Computed values

With DD-PBE0 on HSE06 geometries, we obtain for the O-P pair (O_i–P_Si) in 4H-carborundum (4H polytype, charge 0, spin 1/2, on the hexagonal site of Si, about Cs symmetry, nucleus: C with 1 P at 1.83 Å and 3 Si at 1.84 to 1.90 Å, 1.83 Å from the atom with the most spin) (remark: this charge is never the stable one) an isotropic ¹³C hyperfine coupling a of 61.9 MHz, an axial ¹³C hyperfine coupling b (A∥ = a + 2b) of 5.74 MHz and a net spin on the atom (in its Voronoi cell) of 0.070 electrons.